Simulation summary

## hydroxylated α-Al2O3(0001), with 15.3 bridging OH per nm², surface O atom (bonded to Al, and to Mo of the adsorbate; 0.6 Å above the adsorbate-free surface's top heavy atom) beside the adsorbed product of the step O-H* + MoCl5 → O-MoCl4* + HCl, coverage 0.73 per nm²
r2SCAN on r2SCAN+rVV10 geometries results
remark: the product may have lower forms
ground-state QTAIM charge of O: -0.96 e
Q_Bader of O (final state, incl. core-hole charge): -0.64 e

## monoclinic ZrO2 (space group P21/c, monoclinic), Ca replacing Zr, charge -2, atom: O with 2 Zr at 1.97 to 2.06 Å and 1 Ca at 2.22 Å, 2.2 Å from the defect
DFT-r2SCAN results
O Bader charge q (ground state): -1.28 e
O Bader charge variation ΔQ with respect to the perfect lattice: 0.02 e

## (101) surface of α-cristobalite SiO2 with a single-silanol density of 4.9 nm⁻², O atom (in C10H11HfO; bonded to H and Hf; accepting an H bond from O, donating an H bond to O) of the adsorbed product of the step O-Hf(C5H5)2Cl* + H2O → O-Hf(C5H5)2(OH)* + HCl (earlier: HfCp2Cl2 binds at O-H and loses Cl as HCl), surface coverage 0.61 nm⁻²
r2SCAN on r2SCAN+rVV10 geometries results
remark: the product may have lower forms
ground-state QTAIM charge of O: -1.27 e
Q_Bader of O (final state, incl. core-hole charge): -0.78 e
Bader electrons gained by the adsorbate upon core-hole creation (overestimates the charge transfer): 0.14

## cubic In2O3, W replacing In, charge +3, on the In site with 6 O at 2.13 to 2.23 Å, atom: O with 1 W at 1.88 Å and 3 In at 2.32 to 2.43 Å, 1.9 Å from the defect
DFT-r2SCAN results
O Bader charge q (ground state): -1.18 e
O Bader charge variation ΔQ with respect to the perfect lattice: 0.11 e

## β-Ga2O3, N–H complex (N_O–H_i), 0 charge state, on the oxygen site with 3 gallium neighbors between 1.84 and 1.94 Å
DFT-r2SCAN results
net Bader charge of one oxygen atom located 3.1 Å from the centre of the defect: -1.30 e
average partial charge from Bader analysis of 2 oxygen atoms 3.2 Å away from the defect center: -1.30 e
net Bader charge of one oxygen atom located 3.6 Å from the centre of the defect: -1.30 e

## amorphous InGaZnO4 with 6.9 OH per nm², O atom (bonded to O, and to O of the surface) of intact adsorbed O3, coverage 0.86 per nm²
r2SCAN on r2SCAN+rVV10 geometries results
remark: one small patch, and a learned potential made the glass; the surface is metastable, as it has a lower form; a bond of the surface opens
ground-state QTAIM charge of O: -0.05 e

## (10-10)-oriented GaN whose outermost Ga atoms each carry one NH2 and whose outermost N atoms each carry one H, O atom (in ClMoO2; bonded to Mo; accepting an H bond from N) of the adsorbed product of the step N-H* + MoO2Cl2 → N-MoO2Cl* + HCl, surface coverage 1.01 nm⁻²
r2SCAN on r2SCAN+rVV10 geometries results
remark: the product may have lower forms
ground-state QTAIM charge of O: -0.94 e
Q_Bader of O (final state, incl. core-hole charge): -0.62 e
Bader electrons gained by the adsorbate upon core-hole creation (overestimates the charge transfer): 0.39

## monoclinic HfO2 (space group P21/c, monoclinic), Rh replacing Hf, q = -3
DFT-r2SCAN results
Bader charge on a single O atom at 2.0 Å from the defect centre, the lower of 2 distinct values there: -1.27 e
O QTAIM charge (single atom, 2.0 Å from the defect centre, higher-valued of 2 site types there): -1.19 e
average partial charge from Bader analysis of 2 oxygen atoms 2.1 Å away from the defect center: -1.25 e
net Bader charge of one hafnium atom located 2.7 Å from the centre of the defect: 2.56 e
net Bader charge of one hafnium atom located 3.0 Å from the centre of the defect: 2.60 e
mean net Bader charge of 2 oxygen atoms located 3.1 Å from the center of the defect (algebraically lower of 2 site types there): -1.29 e